Calculated properties

With PBE0-D3(BJ)//ωB97X-D3(BJ), we obtain for the splitting of a free VO2Br molecule into neutral VOBr and O fragments (remark: not checked against measurements) a bond dissociation energy at 0 K of 5.02 eV.
Calculations on the gas-phase dissociation InH(OtBu) → InH + OtBu with CCSD(T)//ωB97X-D3(BJ) (remark: not checked against measurements) yield a bond dissociation energy at 0 K of 1.98 eV.
Calculations on the gas-phase dissociation InMe2Br → InMe2 + Br with CCSD(T)//ωB97X-D3(BJ) (remark: not checked against measurements) yield a bond dissociation energy at 0 K of 3.80 eV.
Calculations on the splitting of a free GeH2Br molecule into neutral GeH2 and Br fragments with ωB97M-V//ωB97X-D3(BJ) (remark: not checked against measurements) yield a bond dissociation energy at 0 K of 2.33 eV.
Calculations on the gas-phase dissociation ZnMe(SiMe3) → Zn(SiMe3) + CH3 with B2GP-PLYP-D3(BJ)//ωB97X-D3(BJ) (remark: not checked against measurements) yield a bond dissociation energy at 0 K of 2.88 eV.
Calculations on the gas-phase dissociation In(OiPr)3 → In(OiPr)2 + OiPr with ωB97M-V//ωB97X-D3(BJ) (remark: not checked against measurements) yield a bond dissociation energy at 0 K of 3.12 eV.
Calculations on the gas-phase atomization of CrF to Cr + F with CCSD(T)//ωB97X-D3(BJ) (remark: not checked against measurements) yield a bond dissociation energy at 0 K of 5.04 eV.
Calculations on the splitting of a free HfCl2I molecule into neutral HfClI and Cl fragments with r²SCAN-D4//ωB97X-D3(BJ) (remark: not checked against measurements) yield a bond dissociation energy at 0 K of 5.42 eV.